## KNa2 [P63/mmc]
PBEsol results
density of states within about 0.4 eV of the Fermi energy: 0.562 states/eV per atom

## Y5RuIr4 (110) surface [P4/mmm], 4.8 Å film
HSE06 results
remark: doubtful: it includes the strain energy of another functional's geometry
surface energy: 1.40 J/m2

## ordered Nb2Se0.75S0.25 [I4mm]
rVV10 results
density of states within about 0.4 eV of the Fermi energy: 0.652 states/eV per atom
shear modulus (VRH average): 43.06 GPa
VRH-averaged elastic modulus E: 109.0 GPa
alloy formation enthalpy from the P4/nmm parent compounds Nb2Se and Nb2S: 2.020 meV/atom
Poisson's ratio (Voigt–Reuss–Hill average): 0.266

## Li, (0001) film, about 15 Å thick, with Mg for the outermost Li
AM05 results
work function φ: 3.35 eV

## LaCuAl3 [Fmm2]
SG4 results
average volume per atom: 19.2 Å³/atom

## MgLa2SiO6 [I4/m]
HSE06 results
calculated band gap: 4.94 eV

## La4Si3 [I-43d], neutral Si vacancy, 28-atom cell, La-rich
LDA results
remark: doubtful: it includes the strain energy of another functional's geometry
defect formation energy: 0.58 eV

## NiCu4Al5 [P4/mmm], (110) surface, 8.3 Å film
HSE06 results
calculated band gap: 0.00 eV

## Pd2AuCu3 [P4/mmm], (110) surface, 8.6 Å film
HSE12s results
calculated band gap: 0.00 eV

## Ag2RhCl6 [R-3]
r²SCAN+D3(BJ)-ATM+SOC results
formation energy from the elements: -0.73 eV/atom

## LaPt2Ga [P63/mmc]
vdW-DF-C09 results
remark: doubtful: it includes the strain energy of another functional's geometry
formation energy from the elements: -0.94 eV/atom

## GeSiC [P-3m1], neutral Si_{C} defect, 24-atom cell
GFN1-xTB (tight binding) results
density of states within about 0.4 eV of the Fermi energy: 0.125 states/eV per atom